Simulation summary

crystal & system & functional & remark & average interatomic distance in the bonds that stretch [angstrom] \\
\hline
Q³ α-cristobalite SiO2(101) surface (4.9 SiOH nm⁻²) & band of the C-C stretch of CH bonded to two C and Hf (mixed with the bend of CH bonded to two C and Hf; C-C stretch of CH3 bonded to C; the highest in wavenumber of 3 such; 2 modes per cell) at the reacting site after the step O-H* + Hf(MeCp)2Me(OMe) → O-Hf(MeCp)2(OMe)* + CH4, computational cell 1.6 nm² in area & rev-vdW-DF2 & the product may have lower forms & 1.421 \\